Computed values

crystal	system	theory	remark	atoms-in-molecules (AIM) charge on C in the ground state [e]	q_Bader(C) with the core hole (hole charge included) [e]	extra electrons in the adsorbate's Bader volumes with the core hole relative to the ground state (overestimate of charge transfer)	range (max − min) of C 1s shifts over like atoms in the initial-state approximation [eV]
hydroxylated m-HfO₂(-111) with terminal and bridging OH coverages of 2.3 and 2.3 nm⁻²	C atom (in C5H5Hf; bonded to H, 2 C and Hf; one of 5 alike) of the adsorbed product of the step O-H* + (O)2Hf(C5H5)(NMe2)* → (O)3Hf(C5H5)* + HNMe2 (earlier: HfCp(NMe2)3 binds at O-H and loses NMe2 as HNMe2, then the grafted group loses NMe2 as HNMe2 to another O-H), coverage 0.76 × 10¹⁴ cm⁻²	r2SCAN on r2SCAN+rVV10 geometries	the product may have lower forms	-0.14	-1.26	0.21	0.06